| formula | space group | functional | result |
|---|---|---|---|
| Cd6RhO8 (cadmium rhodium oxide) | Fm-3m | r2SCAN | volumetric mass density 7.45 g/cc; signed distance to the hull of all other phases (positive above) 30 meV per atom; cohesion energy 3.47 eV/atom |
| (010) intermetallic Ca3ZnAl surface | Cmcm | r2SCAN+rVV10 | E_surf 0.53 J/m^2 |